DFT results

r²SCAN run on monoclinic Al2Ge2O7 (P21/c, no. 14) finished: magnetic moment = 0.00 Bohr magnetons per atom
r2SCAN+U run on tetragonal Cu2O4Zn (I41/a, no. 88) finished: magnetic moment = 0.00 Bohr magnetons per atom
r2SCAN+rVV10 run on orthorhombic Ca3Ni2Sn7 (Cmmm, no. 65) finished: magnetic moment = 0.00 Bohr magnetons per atom
r2SCAN+rVV10 run on monoclinic Se3SiSn (C2/m, no. 12) finished: magnetic moment = 0.00 Bohr magnetons per atom
r²SCAN run on CdGa4Sb4S (I-4) finished: magnetic moment = 0.00 Bohr magnetons per atom
r²SCAN run on tetragonal HfRh2Sc (I4/mmm, no. 139) finished: magnetic moment = 0.00 Bohr magnetons per atom
r²SCAN run on tetragonal InNaTe4Zn2 (I-42m, no. 121) finished: magnetic moment = 0.00 Bohr magnetons per atom
r2SCAN+rVV10 run on monoclinic LaS3Sb (P21/c, no. 14) finished: magnetic moment = 0.00 Bohr magnetons per atom
r²SCAN run on Cu3AsSe2S2 (Pmn21) finished: magnetic moment = 0.00 Bohr magnetons per atom
r2SCAN+rVV10 run on orthorhombic Sb4Sc5Se (Immm, no. 71) finished: magnetic moment = 0.00 Bohr magnetons per atom
r²SCAN run on Sr3GaGe3 (Imm2) finished: magnetic moment = 0.00 Bohr magnetons per atom
r2SCAN+D4 run on rhombohedral BrZr (R-3m, no. 166) finished: magnetic moment = 0.00 Bohr magnetons per atom
r²SCAN run on tetragonal Fe8Zn (I4/mmm, no. 139) finished: magnetic moment = 2.34 Bohr magnetons per atom
GGA-PBEsol run on cubic C4GaTi3 (Pm-3m, no. 221) finished: magnetic moment = 0.00 Bohr magnetons per atom
r²SCAN run on hexagonal InRhTb (P-62m, no. 189) (remark: 4f moments left out) finished: magnetic moment = 0.00 Bohr magnetons per atom
r²SCAN run on orthorhombic K2SbSn (Pbcm, no. 57) finished: magnetic moment = 0.00 Bohr magnetons per atom